Simulation summary

Formula  Symmetry  Case  Functional  Valence band maximum below the vacuum level [eV]
Li4CaMg2Si2N6  C2/m  (1 3 -1) slab  r2SCAN meta-GGA  3.3
lanthanum aluminum bromide (LaAlBr6)  P4_122  (1 1 2) slab  r2SCAN meta-GGA  7.3
NaCrTiO4  P21/m  (001) surface  r2SCAN meta-GGA  2.3
NaSi6N4  Cc  (010) surface  r2SCAN meta-GGA  5.2
layered LiCrO2  R-3m  (0001) surface  r2SCAN meta-GGA  2.3
Cu3VSe2S2  Cmm2  (1 1 0) slab  r2SCAN meta-GGA  4.5
tantalum oxide (Ta2O5)  Pnma  (1 0 0) slab  r2SCAN meta-GGA  8.9
Zn2GaO2(BO3)  Pbam  (001) surface  r2SCAN meta-GGA  6.2
ordered CaTe0.5Se0.5  Fd-3m  (1 0 0) slab  r2SCAN+rVV10  4.8
lanthanum copper indium oxide (LaCu7In6O14)  R-3  (12-32) slab  r2SCAN meta-GGA  4.8
barium beryllium oxide (BaBeO2)  Cmce  (0 1 0) slab  r2SCAN meta-GGA  4.6
magnesium titanium nitride (MgTiN2)  R-3m  (10-14) slab  r2SCAN meta-GGA  4.3
LiPb3SiSe4Br3  P63  (10-10) surface  r2SCAN meta-GGA  5.2
Ba(PF6)2  P-4m2  (001) surface  r2SCAN+rVV10  10.8
tetragonal boropollucite CsSi2BO6  -  (1 0 0) slab  r2SCAN meta-GGA  6.2
ordered Mg0.75Zn0.25S  Pmn2_1  (0 1 0) slab  r2SCAN meta-GGA  6.6
beryllium tin oxide (BeSnO3)  R-3c  (10-14) slab  r2SCAN meta-GGA  7.6
pyrochlore Gd2Mn2O7  -  (2 1 1) slab  r2SCAN meta-GGA  5.1
ordered MgSe0.5S0.5  Pnma  (1 0 0) slab  r2SCAN meta-GGA  6.4
Zn2TeO5  Cmcm  (010) surface  r2SCAN meta-GGA  8.0
LiGdAg3Ir3(SO4)8  C2  (1 0 0) slab  r2SCAN meta-GGA  6.4
lanthanum silver tin sulfide (La3AgSnS7)  P6_3  (10-10) slab  r2SCAN+rVV10  5.8
cesium hafnium rhenium nitride (CsHfReN4)  P-3  (0001) slab  r2SCAN+rVV10  4.3
SF6  P-3m1  (11-20) surface  r2SCAN+rVV10  10.6